1. ordered Hf₀.₂₅Zr₀.₇₅Zn₂ [P3m1]: optB88-vdW DOS near EF (about ±0.4 eV) 0.972 states/eV per atom
2. Zr₂Rh₃Si [R3̄m], Si-site Sn, 1 in 4: r²SCAN+SOC DOS near EF (about ±0.4 eV) 0.619 states/eV per atom
3. Ba2PdAu3Zn4 [P-4m2], neutral Au vacancy (4-fold site), 30-atom cell: DFT-r2SCAN DOS near EF (about ±0.4 eV) 0.449 states/eV per atom
4. Rh2CuGe [Fm-3m]: HISS DOS near EF (about ±0.4 eV) 0.247 states/eV per atom
5. Mn₂Pd₃ [I4/mmm]: r²SCAN+rVV10 (remark: not the ground state) DOS near EF (about ±0.4 eV) 0.370 states/eV per atom, spin polarization around the Fermi energy -30.65 %, maximum atom-resolved spin moment 4.215 μ_B; vs expt.: Mn2Pd3 (phase not stated): ordered moment = 4.1 μB (for Mn, neutron diffraction)
6. ordered In₂.₅Al₀.₅N₂As [P3m1]: DFT-PBEsol DOS near EF (about ±0.4 eV) 0.188 states/eV per atom
7. TiNi4P2 [P42/mnm]: DFT-r2SCAN DOS near EF (about ±0.4 eV) 0.734 states/eV per atom
8. SrAu₃Sn₂ [P1̄], neutral vacancy on the Sn sublattice (7-fold site), 24-atom cell: DFT-HSE06 DOS near EF (about ±0.4 eV) 0.285 states/eV per atom